{"formula": "nonpolar orthorhombic Pbcn polymorph of ZrO₂ at cation fractions of 6.25% Ba and 12.5% Ta", "case": "σ = 0, single SQS configuration, Zr₂₆Ta₄Ba₂O₆₄", "xc": "r2SCAN+rVV10", "mean Bader charge of Ta [e]": 3.03, "mean Bader charge of Zr [e]": 2.69, "mean Bader charge of Ba [e]": 1.57, "mean Bader charge of O [e]": -1.33}